First-principles data

near-interface oxygen vacancy in a-SiO2/a-InGaZnO4, structural model 2, site in the amorphous InGaZnO4 film, 2.1 Å off interface 2, bonds to 1 gallium, 2 indium and 1 zinc by TASK (remark: one site in one model; not converged with the cell's size; a charge may be bound only by the small cell; a lower structure may be missing; the same calculation in HSE06 missed its lab check) → effective correlation energy U (charge +1) -2.09 eV
CrB4 (chromium tetraboride) (Immm), r2SCAN-relaxed structure, a < b < c by LAK (remark: the lattice has imaginary phonons at 295 K in one or more functionals) → ballistic conductance per area (across the (001) plane) 0.244 ×10¹⁵ S/m², ballistic conductance per area (across the (100) plane) 0.110 ×10¹⁵ S/m², ballistic conductance per area (across the (010) plane) 0.274 ×10¹⁵ S/m², ballistic conductance per area (across the (110) plane) 0.171 ×10¹⁵ S/m², ballistic conductance per area (across the (101) plane) 0.160 ×10¹⁵ S/m², ballistic conductance per area (across the (011) plane) 0.254 ×10¹⁵ S/m²